First-principles data

Ir in place of one Ru atom in the top plane of the Ru(10-10) surface / r2SCAN+rVV10 on rescaled rev-vdW-DF2 geometries (remark: the same calculation in rev-vdW-DF2 missed its lab check on pure metals) / substitution energy (Ir taken from solid Ir, Ru returned to solid Ru): -0.37 eV / segregation energy (from the like site 4.6 Å deep, negative if this site is favored): -0.12 eV
aqueous SiF3-OSiH3 + HF2⁻ reaction (Si–O cleavage, SiO2 cluster model), 1 explicit waters beyond the reactants, c(etchant) = 1 mol/L, associative / ωB97M-V/C-PCM//B3LYP-D4 (remark: this method missed its lab check; with so few waters the barrier may be far off) / Gibbs energy barrier at 25 °C (largest rise from the reactants or any minimum reached first): 32.2 kJ/mol / log10 of the Eyring rate per bond in s⁻¹ (25 °C, 1 mol/L of etchant): 7.2
aluminum (Al) (Fm-3m), substitutional Cu-Ti pair (both on Al sites), supercell size: 108 sites / PBEsol on rescaled r2SCAN geometries (remark: not checked against measurements; may not be converged with the k-mesh; only an order of magnitude, with no vibrational entropy) / log10 of the equilibrium pairing constant (the pairs' concentration over the product of the lone atoms', all per host atom, in dilute solution at 100 °C): 1.9 / log10 of the equilibrium pairing constant (the pairs' concentration over the product of the lone atoms', all per host atom, in dilute solution at 400 °C): 1.7
a-Hf2Si2O5N2, reaction Hf-O + HCl → Hf-Cl + H-O of one molecule with one Hf-O bond, single typical site: bond length 2.22 Å, Hf under attack with 4 O and 2 N neighbors, departing O with 1 Si and 2 Hf neighbors at 93° and 135° to the bond / r2SCAN+rVV10 (remark: this method missed its lab check on reaction energies; a learned potential made the glass; other bonds change too; the search is unsure in glasses with a metal; the molecule splits at another bond first) / reaction energy (from the free gas and the empty glass, negative if favourable): -0.26 eV
wurtzite gallium nitride, defect pair of a P-for-N substitution and a P-for-N substitution, charge +1, spin 1/2, about Cs symmetry, nucleus: N with 4 Ga at 1.92 to 1.96 Å, 3.3 Å from the atom with the most spin, mean of 2 alike / r2SCAN on HSE06 geometries (remark: this charge is never the stable one) / quadrupole coupling eQVzz/h of ¹⁴N: 0.24 MHz / net spin on the atom (in its Voronoi cell): 0.062 electrons
(101)-oriented alpha-cristobalite SiO2 with 4.9 Q3 Si-OH surface sites per nm², band of the symmetric C-H stretch of CH2 bonded to C and O (one mode per cell) at the reacting site after the step O-H* + SiMe3(OEt) → O-SiMe2(OEt)* + CH4, 1.6 nm² supercell / PBEsol (remark: not checked against measurements; the product may have lower forms) / infrared intensity (per cell, field normal to the surface): 29 km/mol
amorphous InGaZnO4, O atom (bonded to 1 Ga and 2 Zn; to 1 In, 1 Ga and 1 Zn without the defect; 3.83 Å from the defect) at an O vacancy with one H 2.3 Å away (charge -1; as H on metal; the missing O was bonded to 1 In and 2 Ga; the metals nearest to the vacant site are Ga at 1.5 Å, Zn at 1.6 Å, Zn at 2.3 Å, Ga at 2.5 Å and Ga at 3.0 Å) / HSE06 on r2SCAN geometries (remark: such values missed their lab check; a learned potential made the glass; metals trap two of the electrons, and in HSE06 such forms are almost never as stable as charge +1) / quadrupole coupling C_Q of ¹⁷O: 4.71 MHz
L10 TiAl(101) / 7 atomic planes of N-terminated rock-salt TiN(111) / L10 TiAl(101) junction, bottom/middle/top, coincidence cell of 2:4:2 surface cells, strained by ≤ 4%, parallel close-packed rows, top and bottom leads aligned / LDA + Landauer transport (remark: the same calculation in r2SCAN missed its lab check on sharp joins of pure metals; an idealized interface; its magnetic state is unsure) / specific resistance of one spin channel alone (spin up): 4.14 fΩ m² / specific resistance of one spin channel alone (spin down): 4.14 fΩ m²
pristine (10-10)-oriented slab of wurtzite-phase ZnO, Si atom (in Cl2Si; bonded to 2 Cl, and to 2 O of the surface) of the adsorbed product of the step SiCl3* → SiCl2* + Cl* (earlier: Si2Cl6 dissociates at its bond to SiCl3; SiCl3 = trichlorosilyl), coverage = 0.75/nm2 / HSE06 ΔSCF on r2SCAN+rVV10 geometries (remark: not checked against measurements; the product may have lower forms) / core-level Si 2p3/2 binding-energy shift (relative to Si bonded to 3 Cl and Si in gaseous Si2Cl6): -1.16 eV
SiCl(CH3)(NH2)2 + NH3 → SiCl(NH2)3 + CH4 protolysis transition state in the gas phase, on the singlet surface / ωB97X-D3(BJ) / magnitude of the imaginary frequency: 1466 cm-1 / Si-H distance (additional bond between the two reactants): 1.87 Å / Si-H Mayer bond order (additional bond between the two reactants): 0.16 / total Hirshfeld charge on the first reactant's atoms: -0.18 e
Ga-Zn-O in the amorphous phase (Ga:Zn at. ratio 1:2), O atom (bonded to 4 Zn; 2.82 Å from the defect) at an O vacancy holding two H (charge +2; as one H on metal and a hydroxyl; the missing O was bonded to 1 Ga and 3 Zn; nearest metals Ga at 1.7 Å, Zn at 2.1 Å, Zn at 2.3 Å, Zn at 2.9 Å and Ga at 3.4 Å) / r2SCAN (remark: such values missed their lab check; a learned potential made the glass; the sign means little, as η is near 1) / quadrupole coupling C_Q of ¹⁷O: 1.22 MHz / field-gradient asymmetry η: 1
c-indium oxide, Ni in an interstitial position, charge state +4, free-carrier scattering neglected, defect concentration 1 × 10²⁰ cm⁻³ / HSE06 (partly with r2SCAN force constants) + T-matrix and Boltzmann transport (remark: the same calculation in r2SCAN missed its lab check on dopants that give free carriers; the defect's scattering is probably a little low) / lattice thermal conductivity at 300 K (with only the defect's force-constant change, as if it had no mass): 7.87 W/(m K)
gaseous InCl3, name: indium trichloride / G0W0@ωB97X-D3(BJ)//ωB97X-D3(BJ) (remark: not checked against measurements) / binding energy of occupied level 8 (counted from the highest, with levels of like energy grouped): 26.7 eV / binding energy of occupied level 9 (counted from the highest, with levels of like energy grouped): 26.9 eV
MgCl2 (bulk) (R-3m), etch reaction MgCl2(s) + 2 H2O(g) → Mg(OH)2(g) + 2 HCl(g) / RPBE//r2SCAN+rVV10 (remark: only r2SCAN+rVV10 has a lab check's verdict) / overall reaction energy per atom removed: 3.28 eV
an extra Sb atom in amorphous SiBCN with 8% H, charge -1, Fermi level at mid-gap, mean over cells' lowest sites / DD-PBE0 on r2SCAN geometries (remark: not checked against measurements; the glass is a bond-switching model; the guest binds to a flaw of the glass in some cells; the glass settled further in some cells; charge or spin leaves the guest in some cells; an electronic state is unsure) / solution energy (against a free Sb atom): -0.71 eV
amorphous mixed oxide of indium, gallium and zinc in the atomic proportions 5:1:6, O atom (bonded to 1 In and 3 Zn; 3.33 Å from the defect) at an O vacancy with one H 2.7 Å away (charge -1; as H on metal; the missing O was bonded to 1 In and 3 Zn; the metals nearest to the vacant site are Zn at 1.6 Å, Zn at 1.8 Å, In at 2.0 Å, Zn at 2.2 Å and Zn at 3.1 Å) / r2SCAN (remark: such values missed their lab check; a learned potential made the glass; it may ionize in a larger cell; metals trap two of the electrons, and in HSE06 such forms are almost never as stable as charge +1) / quadrupole coupling C_Q of ¹⁷O: -2.89 MHz / field-gradient asymmetry η: 0.41